| crystal | space group | case | functional | remark | result |
|---|---|---|---|---|---|
| Li2MgPb | Fm-3m | at the r2SCAN equilibrium geometry | r²SCAN+SOC + Boltzmann transport with a constant mean free path | not checked against measurements | three-axis average of the transverse orbital MR at a field-mean free path product of 100 T nm 0.88 %; three-axis average of the transverse orbital MR at a field-mean free path product of 1000 T nm 34 %; orbital Δρ∥/ρ0 averaged over three axes at Bℓ = 100 T·nm 0.30 %; orbital Δρ∥/ρ0 averaged over three axes at Bℓ = 1000 T·nm 7.9 % |
| Ruddlesden-Popper Ba3Ti2O7 | - | (001) film at +2% biaxial strain, space group Fmm2, the ideal Ruddlesden-Popper cell's axes a ≤ b | r²SCAN+rVV10 | not checked against measurements | average polar shift of Ti in the a direction 0.143 Å; average polar displacement of Ti along b 0.143 Å; average polar displacement of Ti along c 0.000 Å; polarization P from ionic displacements and formal charges 21.1 μC/cm2 |
| wurtzite GaN | P63mc | interstitial Ir, net spin 1 μB at charge +2 and 0 μB at charge +1 | HISS + one-dimensional multiphonon theory with HSE06 coupling | one charge is never the lowest (negative U); other routes probably dominate; depends on where the coupling is taken; such values missed their lab check badly, and real capture can be far faster | direct MPE hole capture cross section at 300 K (initial charge +1) 6e-21 cm² |
| wurtzite ZnO | P63mc | N_{O}-N_{O} pair, charge +2, C1 symmetry, atom: the other of the defect's two N, with 1 N and 2 Zn as neighbours | DFT (r2SCAN) | the structure may be metastable in r2SCAN; the structure changed as it relaxed | highest single-atom vibrational wavenumber with all other atoms frozen 1600 cm^-1; middle principal Einstein frequency of the atom with the rest of the lattice held fixed 228 cm^-1; Einstein wavenumber along the softest principal axis (all other atoms fixed) 144 cm^-1 |
| loss of one H atom from adsorbed CH3CH2CH2C to the surface, forming CH3CH2CHC* and H*, on Al-terminated CuAl2(001) (θ phase) | - | - | RPBE//rev-vdW-DF2 | not checked against measurements | reaction energy with each species adsorbed separately 0.67 eV |
| the aqueous cleavage of the B-O bond of [B(OH)3-OSiH3]⁻ (a cluster model of borosilicate glass) by water | - | 3 further explicit waters, in pure water, dissociative path | ωB97M-V/SMD//B3LYP-D4 | this method missed its lab check | electronic energy of the entrance-channel complex relative to the separated-reactant asymptote -47.7 kJ mol⁻¹; electronic energy of the first transition state relative to the separated reactants (B-O breaks) -6.2 kJ/mol; electronic energy of the intermediate relative to the separated reactants (with the bond broken and nothing in its place) -37.0 kJ/mol; electronic energy change from the separated reactants to the second transition state, in which a new B–O bond is formed -5.5 kJ mol⁻¹; electronic energy ΔE of the product complex referenced to the free reactants -30.1 kJ mol⁻¹ |
| InGaZnO4 with an amorphous structure | - | O atom (neighbours Zn at 1.93 Å (which has 4 O), Zn at 2.04 Å (5 O), In at 2.12 Å (5 O)), quenched sample no. 3, free of defects, convolved with a 1 eV broadening function, energies calibrated on the observed peak of ZnO | r²SCAN with a full core hole | not checked against measurements; a learned potential made the glass | O K-edge σ_abs at peak 1 of 4 0.87 Mb; σ_peak (O K-edge, 2nd of 4 peaks) 0.73 Mb; σ_peak (O K-edge XAS, peak 3 of 4) 0.69 Mb; cross section at the 4th of 4 maxima in the O K-edge XANES 0.37 Mb |
| SiI3OCH(CH3)2(ads) → SiI2OCH(CH3)2(ads) + I(ads) on Si-terminated C54-phase TiSi2(111) | - | - | rev-vdW-DF2 | this method missed its lab check | energy barrier for the surface reaction from the adsorbed initial state 0.23 eV; Ea,app (from the gas-phase reactant) -0.61 eV |
| 1T-HfS2 | P-3m1 | Al_{Hf} center | r²SCAN+rVV10 | - | net atomic charge of Al from Bader analysis, defect charge state -1 2.39 e |
| monoclinic ZrO2, space group P21/c, with Sr on 6.25% and Mo on 6.25% of cation sites | - | stress-free, Zr28Sr2Mo2O64 SQS supercell, one configuration | r²SCAN+rVV10 | - | mass per unit volume 5.791 g cm⁻³; effective polar phonon frequency 325 cm^-1 |
| w-AlN | - | Zn_{i} center, neutral charge state | hybrid DFT (HSE06) | - | minimum zinc–nitrogen separation r_min 1.92 Å; Zn–N stretching force constant for the nearest N atom 11.0 eV/Å²; minimum zinc–aluminum separation r_min 2.23 Å; Zn–Al stretching force constant for the nearest Al atom 11.9 eV/Å²; d(Zn–N) for the 2nd–3rd nearest N atoms 2.26 Å; Zn–N stretching force constant for the 2nd to 3rd nearest N atoms 1.2 eV/Å² |
| adsorbed CCHCH(C)O on Ir(211) | - | - | rev-vdW-DF2 | this method missed its lab check | formation energy w.r.t. CH4(g) + H2O(g) + H2(g) 4.54 eV |
| tetragonal ZrO2 | - | Er_{Zr} center | hybrid DFT (HSE06) | this charge state isn't settled | nearest-neighbor Er-O distance (charge state +1) 2.16 Å; Er dopant offset from the lattice site at q = +1 0.09 Å; nearest-neighbor Er-O distance (charge state -1) 2.22 Å; Er dopant offset from the lattice site at q = -1 0.00 Å |
| a-In-Zn-O (cation ratio In:Zn = 1:3) | - | O atom (neighbours Zn at 1.90 Å (which has 3 O), Zn at 2.08 Å (4 O), Zn at 2.14 Å (4 O), In at 2.21 Å (5 O); 2.59 Å from the defect) at an O vacancy holding two H (charge +1; as two H on metals; the missing O was bonded to 2 In and 2 Zn; nearest metals Zn at 1.8 Å, Zn at 2.4 Å, In at 2.5 Å, In at 2.6 Å and Zn at 2.7 Å) | LAK on r²SCAN geometries | a learned potential made the glass; the structure isn't a minimum in HSE06; this form is never the stable one in HSE06 | one-third of the trace of the ¹⁷O hyperfine tensor -12.9 MHz; ¹⁷O hyperfine principal value (smallest in magnitude) 0.1 MHz; intermediate-magnitude principal value of the ¹⁷O hyperfine tensor -0.4 MHz; principal value of A(¹⁷O) with the largest magnitude -38.5 MHz |
| tetragonal (P42/nmc) ZrO2 with Sc on 3.12% of the cation sites and Nb on 3.12% of the cation sites | - | stress-free, one quasi-random Zr30ScNbO64 cell | r²SCAN+rVV10 | - | volume/cation 33.51 Å3 |
| gaseous InF3(NHMe2) | - | name: (dimethylamine)trifluoroindium | PBE0-D3(BJ)//ωB97X-D3(BJ) | not checked against measurements | vertical IP 11.33 eV; ionization energy (adiabatic, cation in loosely held pieces) 9.01 eV; adiabatic electron affinity 1.22 eV; vertical detachment energy of the anion 2.50 eV |